Computed values

[r2SCAN ΔSCF] indium gallium oxide (amorphous, 1 In per 5 Ga), Ga atom (with a share of the trapped electrons; neighbours O at 1.90, 1.90 and 1.91 Å; nearest metal In at 2.65 Å; 1.7 Å from the defect) at an O vacancy holding one H (charge -1; as H on metal; the missing O was bonded to 1 In and 2 Ga; nearest metals Ga at 1.7 Å, In at 1.8 Å, Ga at 2.2 Å, Ga at 3.2 Å and Ga at 3.3 Å) (remark: not checked against measurements; a learned potential made the glass; metals trap two of the electrons, and in HSE06 such forms are almost never as stable as charge +1; without the cell's charged background, about 0.2 eV higher per unit of positive charge): core-level Ga 2p binding-energy shift (relative to its element's mean in the defect-free film) = -0.67 eV